Calculated properties

hybrid DFT (HSE06) predicts that ordered Sn0.2Ge0.4Si0.4 (Cm, #8) has a calculated smallest direct gap of 0.799 eV and a hole mass (harmonic mean over directions) of 0.134 m_e.